DFT results

Within r2SCANh, BaSrHfTiO6 [F-43m] (under biaxial strain of -2.25% in the (001) plane) is found to have a calculated minimum vertical band gap of 3.813 eV.
Within PBE, Sr2OI2 [Cmmm] is found to have a calculated minimum vertical band gap of 2.683 eV.
Within HSE06@PBE, BaNa2S2 [P-3m1] is found to have a calculated minimum vertical band gap of 4.028 eV.
InGa3Se4 [P3m1] was studied in LDA, where its calculated minimum vertical band gap equals 0.405 eV.